Task: estimate the LAK on r²SCAN geometries result for AlN (space group P63mc) with 1.39% C occupancy of the Al sites (6.7×10²⁰ C atoms per cm³) (periodic array of neutral dopants, at the undoped r2SCAN lattice, site symmetry m, no spin-orbit coupling) (remark: not checked against measurements; another form is close in energy, and other methods may prefer it).
Answer: computed average energy of the spin-majority C p gap state, referenced to the valence-band maximum 2.76 eV, computed onset of the majority-spin C p-derived gap state above the VBM 2.74 eV, computed upper edge of the majority-spin C p in-gap level relative to the VBM 2.76 eV, fractional occupation of the in-gap C p level in the majority spin channel 100 % and C projection of the majority-spin C p-like in-gap band 51 %